DFT (r2SCAN) run on FePd₈ (I4/mmm), (1 1 0) surface, 11.6 Å thick finished: average nearest-neighbor distance = 2.685 Å, height difference between the highest and lowest nuclei in the film = 9.601 Å, separation of the closest pair of atoms = 2.660 Å
PET-OMat-S (machine-learned potential) run on Cs₂TcBr₆ (Fm-3m) finished: V/N = 38.0 Å^3/atom
vdW-DF-cx run on TiRuRhAl (F-43m), Al-site Si (Si_Al), substituted fraction x = 1/8 (remark: doubtful: it includes the strain energy of another functional's geometry) finished: substitution energy E_sub = 0.26 eV
DFT-PBEsol run on Ba₂LaYSe₄ (P2/m), neutral Y antisite on the Ba site (Y_Ba) (site 1 of 2), 32-atom simulation cell, with respect to the elemental phases finished: defect formation energy = 1.40 eV
DFT (LDA) run on V₂WMo₂ (R-3m) finished: density of states within about 0.2 eV of the Fermi energy = 0.594 states/eV per atom
r2SCAN+D3(BJ)-ATM run on NaSr₃TaO₆ (R-3c), neutral Sr-site vacancy (V_Sr), periodic cell with 44 atoms finished: total magnetization of the cell = 2 Bohr magnetons, maximum local spin moment = 0.522 Bohr magnetons
PET-OMAD-S (machine-learned potential) run on Ge7Si3C4 (Cm), neutral Ge vacancy (site 3 of 7), 42-atom cell, from the pure elements finished: defect formation energy = 2.86 eV
DFT-PBEsol run on Nb₃MoRu₂, thin (010)-oriented layer, slab thickness ca. 13 Å, Miller indices {110} in the underlying cubic lattice, Rh substitution at the outermost Ru positions finished: average nearest-neighbor distance = 2.695 Å, vertical height h between the lowest and highest atoms = 11.20 Å, nearest-neighbour separation between a substitutional atom and the host film = 2.630 Å
DFT-PBEsol run on Zr₃RhCo₂Ga₃, thin (10-10)-oriented layer, thickness ≈ 12 Å, indices referred to the ordered cell, Mn substituted for the outermost Co finished: density of states within about 0.2 eV of the Fermi energy = 0.848 states/eV per atom, spin polarization around the Fermi energy = -2.40 %
DFT-PBEsol run on KCrOsO6 (P312), (11-20) surface, 5.1 Å film (remark: not the ground state) finished: E_vac − E_VBM = 5.74 eV
r2SCAN+D3(BJ) run on CsClF₂ (Pnnm), neutral F-site vacancy (V_F), 32-atom simulation cell, with respect to the elemental phases finished: defect formation energy = 2.25 eV
HSEsol run on Y₅GeTe₄ (I4/m), (0 0 1) surface, 6.0 Å thick finished: WF = 3.32 eV